Mn3FeCo10 (Pm) by HSE06 hybrid DFT (remark: doubtful: it includes the strain energy of another functional's geometry) => energy of mixing from Mn2Co5 and Fe2Co5 in the R-3m structure -6.361 meV/atom